First-principles data

Formula & Case & Functional & Remark & Result \\
\hline
amorphous HfO2 with 6.7 OH/nm² & reaction Hf(OiPr)4 → Hf(OiPr)3* + OiPr* (Hf(OiPr)4 = tetraisopropoxohafnium), supercell area 2.39 nm², p_gas = 10 Pa & transition-state theory on HSE06-D3(BJ)//r2SCAN+rVV10 & r2SCAN+rVV10 missed its lab check on sticking probabilities; one patch of a glass that a learned potential made; other bonds change too; the product can fall back, so it assumes a further step that takes 1 s; the saddle may be that of another motion; with estimated vibrations & base-10 logarithm of the per-site net rate in s⁻¹ at 150 °C, assuming no competing reactions -6.6; base-10 logarithm of the per-site net rate in s⁻¹ at 250 °C, assuming no competing reactions -5.3; base-10 logarithm of the per-site net rate in s⁻¹ at 350 °C, assuming no competing reactions -4.5; base-10 logarithm of the per-site net rate in s⁻¹ at 450 °C, assuming no competing reactions -3.9 \\
clean TiN(100) surface & reaction Ru(cymene)(chd) → Ru(chd)* + cymene* (Ru(cymene)(chd) = (1,3-cyclohexadiene)(p-cymene)ruthenium) at a full inhibitor layer of butanethiol (bound by BuSH → C4H9S* + ½ H2; 5.6 per nm²), less one molecule per cell,, supercell area 1.78 nm², p_gas = 10 Pa & transition-state theory on rev-vdW-DF2//r2SCAN+rVV10 & not checked against measurements; a surface atom is drawn up, over an unknown barrier; from a constrained structure, not a true saddle; its electronic state is in doubt; the final products' energy is unknown; the reference layer relaxed to a lower form; with estimated vibrations & base-10 logarithm of the per-site net rate in s⁻¹ at 150 °C, assuming no competing reactions -80.4; base-10 logarithm of the per-site net rate in s⁻¹ at 250 °C, assuming no competing reactions -65.5; base-10 logarithm of the per-site net rate in s⁻¹ at 350 °C, assuming no competing reactions -55.4 \\
Ru(0001) surface covered by a quarter monolayer of oxygen on hcp sites in a (2×2) pattern & reaction Ru(EtCp)2 → C14H17Ru* + H* (by C-H scission, on the surface's metal atoms; Ru(EtCp)2 = bis(ethylcyclopentadienyl)ruthenium) at a full inhibitor layer of aniline (bound by aniline → C6H6N* + ½ H2; 4.0 per nm²), supercell area 1.76 nm², p_gas = 10 Pa & transition-state theory on optB88-vdW//r2SCAN+rVV10 & not checked against measurements; assumes that the H is carried off; with estimated vibrations & base-10 logarithm of the per-site net rate in s⁻¹ at 150 °C, assuming no competing reactions -14.4; base-10 logarithm of the per-site net rate in s⁻¹ at 250 °C, assuming no competing reactions -11.7; base-10 logarithm of the per-site net rate in s⁻¹ at 350 °C, assuming no competing reactions -9.8 \\
bare Cu(111) & reaction [C6H5FN]* + HfCl4 → Cl* + [C6H5FN]HfCl3 at a full inhibitor layer of FC6H4NH2 (bound by FC6H4NH2 → C6H5NF* + ½ H2; 5.4 per nm²), 1.48 nm² cell, gas at 10 Pa & transition-state theory on r2SCAN+rVV10 & not checked against measurements; a surface atom is drawn up, over an unknown barrier; no saddle was found; the products lie above the transition state; with estimated vibrations & base-10 logarithm of the per-site net rate in s⁻¹ at 150 °C, assuming no competing reactions -21.2; base-10 logarithm of the per-site net rate in s⁻¹ at 250 °C, assuming no competing reactions -16.1; base-10 logarithm of the per-site net rate in s⁻¹ at 350 °C, assuming no competing reactions -12.6 \\
clean W(110) surface & reaction Hf(NMe2)4 → C8H23HfN4* + H* (by C-H scission; Hf(NMe2)4 = tetrakis(dimethylamido)hafnium) at a full inhibitor layer of pinacolborane (bound by HBpin → BC6H12O2* + ½ H2; 2.7 per nm²), supercell area 1.48 nm², p_gas = 10 Pa & transition-state theory on rev-vdW-DF2//r2SCAN+rVV10 & not checked against measurements; a product has no bond to the surface, and might desorb; assumes that the H is carried off; with estimated vibrations & base-10 logarithm of the per-site net rate in s⁻¹ at 150 °C, assuming no competing reactions -25.7; base-10 logarithm of the per-site net rate in s⁻¹ at 250 °C, assuming no competing reactions -22.1; base-10 logarithm of the per-site net rate in s⁻¹ at 350 °C, assuming no competing reactions -19.6 \\
amorphous SiO2 with 4.1 OH per nm² & reaction O-H* + HfCl4 → O-HfCl3* + HCl at a full inhibitor layer of (dimethylamino)dimethyl(octyl)silane (bound by SiMe2(nOct)(NMe2) + H* → SiC10H23* + C2H7N; 2.8 per nm²), 1.45 nm² cell, gas at 10 Pa & transition-state theory on HSE06-D3(BJ)//r2SCAN+rVV10 & not checked against measurements; one patch of a glass that a learned potential made; the slab has a lower form; with estimated vibrations & base-10 logarithm of the per-site net rate in s⁻¹ at 150 °C, assuming no competing reactions -19.5; base-10 logarithm of the per-site net rate in s⁻¹ at 250 °C, assuming no competing reactions -16.0; base-10 logarithm of the per-site net rate in s⁻¹ at 350 °C, assuming no competing reactions -13.6 \\